Simulation summary

monoclinic CrCo<sub>2</sub>Te<sub>4</sub> (chromium cobalt telluride) (No. 12); DFT-PBEsol; average of the 7 shortest interatomic distances from the Co site: 2.585 Å